PBE run on 4H-SiC (P63mc), pressure: 8 GPa finished: calculated smallest direct gap = 3.349 eV [expt.: SiC (3C, F-43m) at ambient pressure: smallest direct gap 6.0 eV (298 K)]
SevenNet-0 (machine-learned potential) run on VHfO4 (R-3m) finished: volume = 10.0 Å³ per atom
PBE+D3 run on ordered Sn0.25Ge0.75O2 (Cmmm), +2.4% axial strain in the [010] direction finished: mean electron mass = 0.21 electron masses
PBE run on MoWSe3Te, atomically thin sheet, +0.75% in-plane uniaxial strain perpendicular to the shortest lattice vector finished: hole mass (harmonic mean over directions) = 0.568 m_e, energy relative to the unstrained cell = 0.506 meV/atom, uniaxial stress, positive in tension = 0.747 N/m